Simulation summary

Q: What does HSE06 hybrid DFT give for Ti_{Hf} in m-HfO2 (charge -1, spin 1/2, about C1 symmetry, nucleus: Ti with 7 O at 2.03 to 2.32 Å, part of the defect and with the most spin)?
A: The net spin on the atom (in its Voronoi cell) is 0.905 electrons, the net s spin on the atom (in its PAW sphere) is 0.005 electrons, the net p spin on the atom (in its PAW sphere) is 0.006 electrons and the net d spin on the atom (in its PAW sphere) is 0.873 electrons.

Q: What does r²SCAN+rVV10 give for a parallel bilayer of Bi2Se3 on InSe with its upper layer shifted 1/6 of the cell's long diagonal from AbbA AbCaB stacking (sites lettered from the bottom, anions in capitals, strained to a common lattice, AbbA BcAbC is at 1/3) (remark: not checked against measurements)?
A: The energy relative to AbbA BcAbC stacking is 61.58 meV per unit cell, the interlayer spacing between the facing atomic planes is 3.458 Å and the electrostatic potential step (vacuum above minus below) is -18.1 mV.